r2SCAN predicts that an ordered alloy with Sc on 1 of 6 Al sites in AlN in P63mc (wurtzite structure, neutral Al5ScN6 cell of symmetry P31m, in shear on (10-10) along [-12-10], other stresses relaxed) has a distance between the Al-N neighbours that the load stretches most (at 17.5% shear strain) of 1.916 Å, a distance between the Al-N neighbours that the load stretches most (at 21% shear strain) of 1.926 Å, a distance between the Al-N neighbours that the load stretches most (at 22.3% shear strain) of 1.930 Å, a distance between the Al-N neighbours that the load stretches most (at 24.5% shear strain) of 1.935 Å and a distance between the Al-N neighbours that the load stretches most (at 28% shear strain) of 1.941 Å.